Computed values

Mn5FeAu2N2 (I4/mmm) | DFT (r2SCAN) | density of states within about 0.2 eV of the Fermi level 0.288 states/eV per atom | spin polarisation near the Fermi level -40.57 % | largest spin moment on one atom 3.673 μB
Pt3TeSSe4 (P3m1) | DFT (LDA) (remark: doubtful: it relaxed to a cell whose proportions differ from the given one's by over 8%) | density of states within about 0.2 eV of the Fermi level 0.335 states/eV per atom
Pd2CuSn (Fm-3m, No. 225), on the lattice of Ni2CuSn | DFT (r2SCAN) | density of states within about 0.2 eV of the Fermi level 0.310 states/eV per atom | mean Fermi velocity 10.83 10⁵ m/s
Hf2Ti2In (Pmmm), +1% biaxial strain in the (001) plane | DFT (r2SCAN) | density of states within about 0.2 eV of the Fermi level 0.948 states/eV per atom | mean in-plane stress, positive in tension 1.674 GPa
ordered LaAu2ZnAl0.5Ga0.5 (C222, No. 21) | hybrid DFT (HSE06) (remark: doubtful: the k-mesh, or the interpolation on it, may be too coarse) | density of states within about 0.2 eV of the Fermi level 0.538 states/eV per atom
SrY3Mg4 (P4/mmm, No. 123) | PBEsol+SOC | density of states within about 0.2 eV of the Fermi level 1.219 states/eV per atom
SrFe2Se6 (P-31m, No. 162), at 1.5 GPa | DFT (r2SCAN) (remark: doubtful: it relaxed to a cell whose proportions differ from the given one's by over 8%) | density of states within about 0.2 eV of the Fermi level 0.366 states/eV per atom | spin polarisation near the Fermi level -27.48 % | largest spin moment on one atom 2.542 μB
Zr2Zn3Al3 (Pmmm, No. 47) | DFT (LDA) | density of states within about 0.2 eV of the Fermi level 0.298 states/eV per atom
NbNi2 (Immm, No. 71), +3.6% shear strain between [001] and [100] | DFT-PBEsol | density of states within about 0.2 eV of the Fermi level 0.729 states/eV per atom | mean Fermi velocity 3.965 10⁵ m/s | energy relative to the unstrained cell 2.646 meV/atom | shear stress 1.782 GPa
Ni3Sb (I4/mmm, No. 139) | OFR2 | density of states within about 0.2 eV of the Fermi level 0.751 states/eV per atom | mean Fermi velocity 3.910 10⁵ m/s
Mn2AlPt (P4/mmm, No. 123) | OFR2 (remark: not the ground state) | density of states within about 0.2 eV of the Fermi level 0.551 states/eV per atom | mean Fermi velocity 3.153 10⁵ m/s | spin polarisation near the Fermi level -54.62 % | largest spin moment on one atom 3.443 μB
Cu2Ni3Sn2 (Cm, No. 8), +4.5% shear strain between [100] and [010] | r2SCAN-L | density of states within about 0.2 eV of the Fermi level 0.629 states/eV per atom
NiCu4 (I4/mmm, No. 139) | DFT-PBEsol | density of states within about 0.2 eV of the Fermi level 0.522 states/eV per atom
CuIr7 (Fm-3m, No. 225), -2% biaxial strain in the (001) plane | DFT (r2SCAN) (remark: doubtful: the average over energy may be far from the value at the Fermi level itself, and can even change the other way) | density of states within about 0.2 eV of the Fermi level 1.206 states/eV per atom
RuIr (P-3m1, No. 164), -1% biaxial strain in the (0001) plane | rev-vdW-DF2 (remark: doubtful: the average over energy may be far from the value at the Fermi level itself, and can even change the other way) | density of states within about 0.2 eV of the Fermi level 0.891 states/eV per atom
Ta2In2C (R-3m, No. 166), on the lattice of Zr2In2C | v2-sregTM | density of states within about 0.2 eV of the Fermi level 0.421 states/eV per atom